Simulation summary

Within DFT-r2SCAN, K2CaGe2Te2O12 in P-3 is found to have a field gradient Vzz at K of -6.61 10²¹ V/m², an asymmetry η of the gradient at K of 0.00, a quadrupole resonance frequency of ³⁹K of 4.82 MHz and a quadrupole coupling of ³⁹K of 9.64 MHz.
petedunnite (CaO6Si2Zn) in C2/c was studied in r²SCAN+rVV10, where its density equals 3.90 g/cm³, its energy above competing phases equals -7 meV/atom and its cohesive energy equals 5.99 eV/atom.
Within linear response in PBEsol, GaLiMg6 in Amm2 is found to have an electron-phonon coupling λ of 0.35.
Experiment gives Se2Sn (P-3m1) a band gap of 1.03 eV (n-type). Se2Sn in Pmc2_1 was studied in HSE06+D3, where its theoretical band gap equals 1.44 eV.
Ge2P2S6 in P2_1/c was studied in r²SCAN+D4, where its energy of formation equals -0.29 eV/atom.
Within r²SCAN+rVV10, Br3INb2S4 in Cm is found to have a net moment of 0.00 μB/atom.
Hg3Rb2Se4 in C222 was studied in r²SCAN+rVV10, averaged at 300 K, where its mean hole mass equals 0.42 mₑ.
As2MnPd in P-3m1 was studied in r²SCAN, from the Fermi surface, where its mean plasma frequency equals 4.60 eV.
H6NaTcZr in F-43m was studied in DFT-r2SCAN, where its energy of formation equals -0.38 eV/atom.
Within r²SCAN+rVV10, Cl3KSn in R3c is found to have a density of 2.70 g/cm³, an energy above competing phases of 47 meV/atom and a cohesive energy of 3.29 eV/atom.
Cs2O12Ta3Tc in R3m was studied in BEEF-vdW, where its net moment equals 0.00 μB/atom.
Within DFT-r2SCAN, Ga4NbNi5 in P4/nmm is found to have a net moment of 0.00 μB/atom.
Within DFT-r2SCAN, N3Nd3OSr in P4/mmm is found to have an energy of formation of -1.92 eV/atom.
Co2Mg3O6 in C2/m was studied in DFT-r2SCAN, where its density equals 4.69 g/cm³ and its cohesive energy equals 5.06 eV/atom.
Within DFT-r2SCAN, YNi3Ge2 in P6/mmm is found to have a volume of 14.7 Å³/atom.
AsLiTe2 in C2/c was studied in r²SCAN, of the electrons alone, at long wavelengths, where its birefringence equals 1.102 and its refractive index equals 4.460.